Compound, Symmetry, Case, Functional, Result
(110) RuFe surface, No. 221, 8.4 Å thin film, PBE, net spin moment 1.50 μB per atom
(110) thortveitite-type scandium pyrosilicate surface, -, 15.4 Å thin film, rigid-ion Morse (force field), surface energy σ 1.17 J/m2
Fe2PtPd, No. 139, -, PBE, net spin moment 1.66 μB per atom
chalcopyrite GaAlN2, -, "Si replacing Al (Si(Al)), 1 of 8 replaced", PBE, cell length a 4.480 angstrom; c 8.927 angstrom; average distance from the dopant site to its 4 nearest neighbors 1.793 angstrom; relative change in volume per atom 0.027 %
Cs3GaCl6, No. 225, -, PBEsol, atomic volume 33.8 Å3/atom
SnGeSi8C10, No. 21, -, HSE06@PBE, theoretical Eg 2.17 eV
indium(III) arsenide (InAs), -, "film with its surfaces parallel to the (110) planes, roughly 11 Å in thickness, outermost As sites occupied by P", PBEsol, mean nearest-neighbour distance 2.582 angstrom; out-of-plane distance between the outermost atoms 8.829 angstrom; distance from a substituted site to the nearest host atom in the film 2.542 angstrom
Na2HgO2, I4/mmm, "(100) surface, 6.9 Å film", HSE06@PBE, "theoretical direct gap Eg,dir 2.432 eV"